Simulation summary

r2SCAN+rVV10 run on bare Cu2O(111), surface O atom (bonded to 3 Cu, and to B of the adsorbate; 0.1 Å below the adsorbate-free surface's top heavy atom) beside reacted B2H6 (rearranged), coverage 0.81 per nm² (remark: another termination may be more stable; the surface is metastable, as it has a lower form; includes a rearrangement of the slab; other products may be lower) finished: minimum O–Cu bond length = 1.86 angstrom, distance from O to its farthest bonded Cu neighbor = 1.89 angstrom, oxygen–boron bond distance to the adsorbate = 1.49 angstrom